Crystal & Symmetry & observed & Method & Remark & Result \\
\hline
Sc2Zr3O4N2I4 & P-3m1 & - & HSE06 & - & calculated minimum direct band gap 2.81 eV; bandgap calculated with spin–orbit coupling (SOC) 1.62 eV \\
trigonal P2S5 & P31m, #157 & - & r²SCAN+rVV10 & - & shear modulus of elasticity 9 GPa; tensile modulus 23 GPa \\
orthorhombic SnFeAs & Fmmm, #69 & - & r²SCAN+rVV10 & - & formation energy per atom 0.15 eV/atom \\
triclinic GeSe3 & P1, #1 & Ge0.25Se0.75 (alloy, amorphous): density = 4.35 g/cm³ & r²SCAN+rVV10 & - & density 4.71 g cm⁻³; energy relative to competing phases 19 meV per atom; cohesive energy per atom 3.25 eV/atom \\
rhombohedral BiCsTe2 & R-3m, #166 & - & r²SCAN+rVV10 & - & density 6.14 g cm⁻³; energy relative to competing phases -25 meV per atom; cohesive energy per atom 2.83 eV/atom \\
tetragonal Pt7NiFe8 & P4/mmm, #123 & - & r2SCAN & - & volume 13.6 A^3/atom \\
orthorhombic Cu2Li2O3 & Cmcm, #63 & - & r2SCAN & the magnetic order is undecided & largest atomic magnetic moment 0.76 μ_B; net magnetization 0.23 T; absolute value of the spin polarization at E_F 82 %; FM stabilisation energy against the most favourable competing order 1 meV per magnetic atom \\
Hf6Zr2C & I4/mmm & - & r2SCAN & - & volume 20.8 A^3/atom \\